Calculated properties

According to MVS, the Ta4Co5 (100) surface in I4/mmm (12.0 Å thin film) has an electron work function of 3.8 eV. According to DFT-HSE06, an As atom occupying a Cr lattice site in rock-salt CrN (1 of 16 replaced) (remark: not the ground state) has an electronic density of states near the Fermi level (within about 0.4 eV) of 0.078 states/eV per atom, a spin polarisation of the electronic states near the Fermi level of -0.56 %, a total magnetization of the cell of 43.47 μ_B and a largest single-site spin moment (m_max) of 2.628 μ_B. According to vdW-DF-cx, a Na atom occupying a Mg lattice site in Mg2Pb5Se7 in P-1 (1 of 4 replaced) (remark: doubtful: it includes the strain energy of another functional's geometry) has a substitutional energy of 0.7 eV. At the SG4 level, the MgSc5Ni4 (110) surface in P4/mmm (8.9 Å thin film) shows an electron work function of 3.4 eV.